Calculated properties

We ran DFT-PBEsol on WRu2Zn [Fm-3m, #225] and found that its density of electronic states g(E) within roughly 0.2 eV on either side of the Fermi level is 0.159 states/eV per atom and its mean carrier speed at the Fermi energy is 4.982 10⁵ m/s.
When the (10-10) surface plane of ScIn2N3 [P-3m1, #164] (5.6 Å film) is calculated with DFT (LDA), the electron work function is 5.4 eV.
When the (110) surface plane of orthorhombic PdGe (4.5 Å film) is calculated with SOGGA, the electron work function is 4.7 eV.
We ran DFT (LDA) on the (110) surface plane of PdCrO4 [I41md, #109] (4.5 Å film) and found that its max. atomic spin moment ms is 0.000 μ_B.
We ran MACE-MPA-0 (machine-learned potential) on TaCrB2 [Pm, #6] and found that its volume is 10 Å^3/atom.
When a neutral O vacancy (site 1 of 2) in Nb3WO6 [P1] (30-atom cell) is calculated with SG4 (remark: doubtful: the cells may differ in a second way, such as a distortion that only some of them made, so their differences needn't come from the stated change), the density of electronic states g(E) within roughly 0.4 eV on either side of the Fermi level is 0.480 states/eV per atom.
When ordered CuBr0.5Cl1.5 [Pm, #6] is calculated with rev-vdW-DF2 (remark: doubtful), the volume is 22 Å^3/atom.
We ran DFT-r2SCAN on InSn2Sb [I-42d, #122] and found that its density of electronic states g(E) within roughly 0.2 eV on either side of the Fermi level is 0.030 states/eV per atom.
We ran DFT-HSE06 on CoAu3Cu2Sn6 [C2/m] and found that its density of electronic states g(E) within roughly 0.4 eV on either side of the Fermi level is 0.305 states/eV per atom.
When a Hf-on-In substitution in Ti2InN MAX phase (25% Hf) is calculated with r2SCAN+SOC, the density of electronic states g(E) within roughly 0.4 eV on either side of the Fermi level is 0.612 states/eV per atom.
We ran DFT-r2SCAN on the (100) surface plane of Co2Pd2Ni3 [Imm2, #44] (5.1 Å film) and found that its density of electronic states g(E) within roughly 0.2 eV on either side of the Fermi level is 0.905 states/eV per atom, its spin polarization around the Fermi energy is -64.97 % and its max. atomic spin moment ms is 2.272 μ_B.
We ran DFT-HSE06 on a Nb-on-Hf substitution (site 2 of 3) in Hf3W3C4Si2 [P3m1, #156] (11.1% Nb) (remark: doubtful: the cells may differ in a second way, such as a distortion that only some of them made, so their differences needn't come from the stated change) and found that its density of electronic states g(E) within roughly 0.4 eV on either side of the Fermi level is 0.267 states/eV per atom.
When Mg substituting for P in Ag3PS4 [Pmn21] (1 in 4) is calculated with DFT-r2SCAN, the substitution energy E_sub is 0.8 eV.
We ran DFT-PBEsol on NaSrCuF6 [P312, #149] and found that its max. atomic spin moment ms is 1.133 μ_B.
We ran DFT-PBEsol on a F-on-N substitution (site 4 of 4) in ordered Hf0.125Zr0.875N [C2/m, #12] (1 in 24) and found that its substitution energy E_sub is 0.5 eV.
When the (11-20) surface plane of HgSnS [P3m1, #156] (9.9 Å film) is calculated with PET-OMAD-S (machine-learned potential), the surface energy σ is 0.3 J m⁻².